Calculated properties

NaHF2 (sodium bifluoride) (I4/mcm, tetragonal)
functional: PBEsol
lattice constant a: 5.193 Å
lattice constant c: 5.874 Å

In2CS (R3m, rhombohedral), In-site Ga (4-fold site), 1 in 26
functional: PBE
lattice constant a: 3.841 Å
lattice constant c: 20.08 Å
mean distance from the doped site to its nearest neighbour: 1.965 Å
change in volume per atom: -0.838 %

ZnMg2O3 (I4/mmm, tetragonal)
functional: PBEsol
lattice constant a: 2.996 Å
lattice constant c: 12.68 Å

Zn3Al2S6 (R3), P substituting for S (site 4 of 4), 16.7% P
functional: r²SCAN
lattice constant a: 6.504 Å
lattice constant c: 18.70 Å
mean distance from the doped site to its 4 nearest neighbours: 2.334 Å
change in volume per atom: 0.511 %